When the reactant complex of the gas-phase reaction Hf(CH3O)(MeCp)2(CH3) + B(OH)(OSiH3)2 → Hf(OB(OSiH3)2)(MeCp)2(CH3) + CH3OH (singlet; second reactant: a molecular model of boron's hydroxyl; surface modeled: silica) is calculated with PW6B95-D3(BJ)//ωB97X-D3(BJ) (remark: not checked against measurements), the ΔH_298 with respect to the isolated reactants is -41.5 kJ mol⁻¹.
We ran scalar-relativistic r2SCAN on an isolated neutral C–Cu atom pair (sign convention: + for a positive Cu end, state: lowest found) and found that its dipole moment at a separation of 0.4 Å is -1.65 D, its dipole moment at a separation of 0.45 Å is -1.10 D, its dipole moment at a separation of 0.5 Å is 0.04 D, its dipole moment at a separation of 0.6 Å is -0.21 D, its dipole moment at a separation of 0.7 Å is -0.32 D and its dipole moment at a separation of 0.8 Å is -0.17 D.
When the reaction N-H* + HfCp2Cl2 → N-Hf(C5H5)Cl2* + CpH (HfCp2Cl2 = dichlorobis(cyclopentadienyl)hafnium) on amorphous Si3N4 with 4.3 NH2 and 4.3 NH per nm² (1.16 nm² cell) is calculated with HSE06-D3(BJ)//r2SCAN+rVV10 (remark: r2SCAN+rVV10 missed its lab check on barriers; a higher saddle may lie on the way; its edge-sharing tetrahedra may be unusually reactive; one patch of a glass that a learned potential made; the adsorbed and transition states count from slightly different forms of the surface; the slab has a lower form), the Ea from the adsorbed state is 1.75 eV.
When SiF2/Mo(110) is calculated with detailed balance with unit sticking on rev-vdW-DF2 (remark: this method missed its lab check on binding energies), the log10 k_des (s⁻¹) at 200 °C is -8.2, the log10 k_des (s⁻¹) at 300 °C is -3.9 and the log10 k_des (s⁻¹) at 400 °C is -1.0.